crystal & symmetry & method & visible light transmission (VLT) through a 10 nm film [%] & energy width ΔE of the hyperbolic window [eV] & absorptive part ε$_{2}$ of the interband dielectric function averaged from 800 to 2500 nm \\
\hline
Ag$_{2}$MgCl$_{5}$ & C2/m, No. 12 & r2SCAN+rVV10 & 84 & 1.49 & 0.72 \\
Sc6Ge2SbTe3 & C2/m & r2SCAN & 35 & 0.00 & 7.7 \\
Y$_{4}$BCl$_{5}$ & C2/m, No. 12 & r2SCAN+rVV10 & 55 & 0.67 & 1.8 \\
CaP$_{5}$ & P2$_{1}$/m, No. 11 & r2SCAN & 51 & 0.36 & 3.8 \\
Sr$_{2}$Sn$_{2}$As$_{2}$P & C2/m, No. 12 & r2SCAN+rVV10 & 42 & 0.34 & 4.1 \\
KHg2F6 & C2/m & r2SCAN+rVV10 & 96 & 1.69 & 0.01 \\
Y$_{6}$CSe$_{3}$S$_{2}$ & C2/m, No. 12 & r2SCAN & 72 & 0.07 & 14 \\
La$_{2}$CuAu & P2$_{1}$/m, No. 11 & r2SCAN & 42 & 0.00 & 42 \\